Computed values

DFT-r2SCAN run on Ge(SeO3)2 [Pa-3] finished: electrons per atom (filled shells, O 2p) = 4.9, band centre from the valence band top (filled shells, O 2p) = -2.56 eV
DFT-r2SCAN run on Y2AlGe3 [Pnma] finished: electrons per atom (filled shells, Y 4d) = 2.1, band centre from the Fermi level (filled shells, Y 4d) = -2.78 eV, electrons per atom (filled shells, Al 3p) = 2.0, band centre from the Fermi level (filled shells, Al 3p) = -4.80 eV, electrons per atom (filled shells, Ge 4s) = 1.3, band centre from the Fermi level (filled shells, Ge 4s) = -8.94 eV
DFT-r2SCAN run on AuIrS2 [R-3m] finished: electrons per atom (filled shells, Au 5d) = 9.6, band centre from the valence band top (filled shells, Au 5d) = -3.19 eV, electrons per atom (filled shells, Ir 5d) = 7.6, band centre from the valence band top (filled shells, Ir 5d) = -2.71 eV, electrons per atom (filled shells, S 3p) = 4.4, band centre from the valence band top (filled shells, S 3p) = -4.46 eV
r2SCAN+U run on Ga2V4O9 [C2/c] finished: electrons per atom (filled shells, O 2p) = 5.0, band centre from the valence band top (filled shells, O 2p) = -4.51 eV
DFT-r2SCAN run on La2GaAl [P4/mmm] finished: electrons per atom (filled shells, Ga 4p) = 1.9, band centre from the Fermi level (filled shells, Ga 4p) = -1.43 eV, electrons per atom (filled shells, Al 3p) = 1.9, band centre from the Fermi level (filled shells, Al 3p) = -1.43 eV
r2SCAN+rVV10 run on Pt2Se3S [P-3m1] finished: electrons per atom (filled shells, Pt 5d) = 8.4, band centre from the valence band top (filled shells, Pt 5d) = -4.57 eV, electrons per atom (filled shells, Se 4p) = 4.3, band centre from the valence band top (filled shells, Se 4p) = -3.96 eV, electrons per atom (filled shells, S 3p) = 4.4, band centre from the valence band top (filled shells, S 3p) = -4.26 eV
DFT-r2SCAN run on Rb3Mg2SnF9 [P-3m1] finished: electrons per atom (filled shells, F 2p) = 5.8, band centre from the valence band top (filled shells, F 2p) = -3.81 eV
DFT-r2SCAN run on SrRu3O12 [R3c] finished: electrons per atom (filled shells, Ru 4d) = 5.1, band centre from the Fermi level (filled shells, Ru 4d) = -7.17 eV, electrons per atom (filled shells, O 2p) = 4.6, band centre from the Fermi level (filled shells, O 2p) = -4.28 eV
r2SCAN+rVV10 run on RbLiNpSe3 [Cmcm] finished: electrons per atom (filled shells, Rb 4p) = 6.0, band centre from the valence band top (filled shells, Rb 4p) = -10.39 eV, electrons per atom (filled shells, Np 6d) = 2.3, electrons per atom (filled shells, Np 5f) = 3.9, band centre from the valence band top (filled shells, Np 5f) = -0.81 eV, electrons per atom (filled shells, Se 4p) = 4.7
DFT-r2SCAN run on PdCu4Al5 [P4/mmm] finished: electrons per atom (filled shells, Pd 4d) = 9.4, band centre from the Fermi level (filled shells, Pd 4d) = -4.53 eV, electrons per atom (filled shells, Cu 3d) = 9.7, band centre from the Fermi level (filled shells, Cu 3d) = -4.45 eV, electrons per atom (filled shells, Al 3p) = 2.5, band centre from the Fermi level (filled shells, Al 3p) = -4.76 eV
DFT-r2SCAN run on K2IrCl5·H2O [Pnma] finished: electrons per atom (filled shells, H 1s) = 0.4, band centre from the valence band top (filled shells, H 1s) = -8.96 eV, electrons per atom (filled shells, Cl 3p) = 5.5, band centre from the valence band top (filled shells, Cl 3p) = -2.93 eV
DFT-r2SCAN run on Ti2GaGe [P21/m] finished: electrons per atom (filled shells, Ge 4s) = 1.3, band centre from the Fermi level (filled shells, Ge 4s) = -9.24 eV, electrons per atom (filled shells, Ge 4p) = 3.1, band centre from the Fermi level (filled shells, Ge 4p) = -3.43 eV
r2SCAN+rVV10 run on anti-Ruddlesden–Popper Ca4Bi2O finished: electrons per atom (filled shells, Bi 6s) = 1.8, band centre from the valence band top (filled shells, Bi 6s) = -10.14 eV, electrons per atom (filled shells, Bi 6p) = 5.0, band centre from the valence band top (filled shells, Bi 6p) = -1.56 eV, electrons per atom (filled shells, O 2p) = 5.4, band centre from the valence band top (filled shells, O 2p) = -3.99 eV
r2SCAN+U run on CrZrTiO6 [P42nm] finished: electrons per atom (filled shells, O 2p) = 4.9, band centre from the valence band top (filled shells, O 2p) = -2.90 eV
DFT-r2SCAN run on Ba2In3Ge2 [C2/m] finished: electrons per atom (filled shells, Ge 4s) = 1.5, band centre from the Fermi level (filled shells, Ge 4s) = -8.09 eV, electrons per atom (filled shells, Ge 4p) = 3.2, band centre from the Fermi level (filled shells, Ge 4p) = -2.33 eV
DFT-r2SCAN run on Ag8In2Sn [C2/m] finished: electrons per atom (filled shells, Sn 5s) = 1.7, band centre from the Fermi level (filled shells, Sn 5s) = -7.51 eV, electrons per atom (filled shells, Sn 5p) = 3.2, band centre from the Fermi level (filled shells, Sn 5p) = -3.35 eV
DFT-r2SCAN run on LaPdAs [P-6m2] finished: electrons per atom (filled shells, As 4s) = 1.5, band centre from the Fermi level (filled shells, As 4s) = -11.29 eV, electrons per atom (filled shells, As 4p) = 3.8, band centre from the Fermi level (filled shells, As 4p) = -3.19 eV
r2SCAN+rVV10 run on Sr2CeNpP4 [P2/m] finished: electrons per atom (filled shells, P 3p) = 4.1, band centre from the valence band top (filled shells, P 3p) = -1.53 eV
DFT-r2SCAN run on CsPdGaF6 [P312] finished: electrons per atom (filled shells, Cs 5p) = 6.0, band centre from the valence band top (filled shells, Cs 5p) = -5.73 eV, electrons per atom (filled shells, Pd 4d) = 8.3, band centre from the valence band top (filled shells, Pd 4d) = -1.37 eV, electrons per atom (filled shells, Ga 4s) = 0.4, band centre from the valence band top (filled shells, Ga 4s) = -6.50 eV
DFT-r2SCAN run on KAc2(IO6)(O2) [P2/m] finished: electrons per atom (filled shells, I 5p) = 1.4, band centre from the valence band top (filled shells, I 5p) = -6.33 eV, electrons per atom (filled shells, O 2p) = 4.7, band centre from the valence band top (filled shells, O 2p) = -2.60 eV
r2SCAN+rVV10 run on Ba2PaScAs4 [P2/m] finished: electrons per atom (filled shells, Ba 5p) = 6.0, band centre from the valence band top (filled shells, Ba 5p) = -13.17 eV, electrons per atom (filled shells, Pa 6d) = 2.9, electrons per atom (filled shells, Pa 5f) = 1.6, band centre from the valence band top (filled shells, Pa 5f) = -1.04 eV, electrons per atom (filled shells, Sc 3d) = 1.6
r2SCAN+U run on NaCu5O2(SeO3)2Cl3 [Pnma] finished: electrons per atom (filled shells, Cu 3d) = 9.2, band centre from the valence band top (filled shells, Cu 3d) = -3.45 eV, electrons per atom (filled shells, Se 4p) = 2.1, band centre from the valence band top (filled shells, Se 4p) = -5.31 eV, electrons per atom (filled shells, Cl 3p) = 5.7, band centre from the valence band top (filled shells, Cl 3p) = -1.55 eV
r2SCAN+U+rVV10 run on Ni(HSeO3)2·4H2O [C2/c] finished: electrons per atom (filled shells, Ni 3d) = 8.2, band centre from the valence band top (filled shells, Ni 3d) = -1.80 eV, electrons per atom (filled shells, H 1s) = 0.4, band centre from the valence band top (filled shells, H 1s) = -7.01 eV, electrons per atom (filled shells, Se 4p) = 2.2, band centre from the valence band top (filled shells, Se 4p) = -4.83 eV
r2SCAN+rVV10 run on C5H5AgO4 [C2/c] finished: electrons per atom (filled shells, O 2p) = 4.6, band centre from the valence band top (filled shells, O 2p) = -4.76 eV